Simulation summary

Task: estimate the r2SCAN ΔSCF on r2SCAN+rVV10 geometries result for a surface Si atom (bonded to Cl and 2 Si, and to O of the adsorbate; 1.8 Å below the adsorbate-free surface's top heavy atom) beside reacted H2O2 (split into H2O (with no bond to the surface) and O (on Si)) on Cl/Si(111) (1 ML, one Cl on each top Si) (at a coverage of 0.87/nm²) (remark: other products may be lower).
Answer: Si 2p3/2 core ionization energy (relative to the vacuum level of the surface with no adsorbate, calibrated using one experimental peak) 106.48 eV, Si 2p3/2 binding energy shift relative to the substrate peak 1.41 eV, Si 2p3/2 XPS shift due to initial-state effects, measured from the substrate's own peak 0.78 eV and final-state (screening) contribution to the Si 2p3/2 binding energy shift from the substrate line 0.63 eV